First-principles data

HSE03 predicts that monoclinic VCuBr2F [#10] (at a pressure of 10 GPa) has a calculated band-gap energy of 1.87 eV.
revPBE gives rhombohedral BiGaN2 [#166] a calculated band-gap energy of 0.00 eV.
DFT-LDA gives Mn4Ni3Pd [Im-3m] (at 4 GPa) a calculated band-gap energy of 0.00 eV.
GLLB-SC gives In2GaAlS6 [Cm] (+3% biaxial strain in the (010) plane) a calculated band-gap energy of 2.13 eV.
DFT-LDA gives tetragonal Ni5Zn4Ga [#83] (uniaxial strain ∥ [001]: -3.6%) a calculated band-gap energy of 0.00 eV.
LDA (VWN) gives monoclinic HfTiCr2N4 [#10] a calculated band-gap energy of 0.00 eV.
DFT-LDA gives orthorhombic ordered Si0.375Ge0.625 [#25] (under biaxial strain of +1.5% in the (100) plane, other dimensions fixed) a calculated band-gap energy of 0.00 eV.
r2SCAN meta-GGA gives monoclinic ordered Ge0.75Si0.25O2 [#3] ((001) biaxial strain, ε = -0.5%) a calculated band-gap energy of 3.49 eV.
DFT (PBE) gives SrGeTeSe6 [P312] a calculated band-gap energy of 0.00 eV.
HSE06 hybrid DFT predicts that orthorhombic CSi2O6 [#21] has a calculated band-gap energy of 7.69 eV.
DFT (PBEsol) gives hexagonal ordered Sn0.5Si0.5C [#186] a calculated band-gap energy of 1.04 eV.
HSE06@PBE gives monoclinic In2GeSiO7 [#8] (under biaxial strain of +2.4% in the (001) plane, other dimensions fixed) a calculated band-gap energy of 3.81 eV.